Al₆Co₅Ru (Cmmm, no. 65), (010)-oriented surface, 6.0 Å film by r2SCAN -> density of states within about 0.2 eV of the Fermi energy 0.750 states/eV per atom